{"formula": "Mg2Al3InS8", "sg": "R-3m", "xc": "LDA", "conduction-band effective mass [mₑ]": 0.33}